When CsFe2As2 (I4/mmm) is calculated with DFT (PBEsol), the C13 is 34.89 GPa, the C33 is 75.54 GPa, the C44 is 35.26 GPa, the max. atomic spin moment m_s is 0.906 Bohr magnetons, the ν_VRH is 0.258 and the isotropic aggregate V_P is 3.823 km/s. We ran r²SCAN+rVV10 on rhombohedral BiTiSr₂Se₆ (No. 148) and found that its near-Fermi-level density of states (DOS, window half-width ≈ 0.2 eV) is 0.623 states/eV per atom. We ran PBEsol+D3 on SrHOI (P63mc) and found that its direction-averaged hole mass m_h (harmonic mean) is 0.828 m_e. When LaInCl6 (C2/c) (on the lattice of YInCl6) is calculated with HSE06+D3(BJ), the calculated band gap is 4.96 eV. We ran hybrid DFT (HSE06) on tetragonal MnH₂ (No. 139) (pressure: 10 GPa) (remark: not the ground state) and found that its magnetic moment is 0.00 μB per atom. When SnZn3S2Se2 (Cmm2) is calculated with PBEsol+D3 (remark: doubtful: the gap is so narrow that the bands may be inverted), the direction-averaged hole mass m_h (harmonic mean) is 0.626 m_e. When rhombohedral TiFeBiSrO₆ (No. 146) is calculated with PET-OMat-S (machine-learned potential) (remark: not the ground state), the lowest zone-centre optic mode frequency (negative when imaginary) is 94.32 cm⁻¹. When monoclinic SnCd₂Se₃S (No. 8) (uniaxial strain ∥ [001]: +2.4%) is calculated with DFT (PBEsol), the conduction-band effective mass is 0.14 m_e.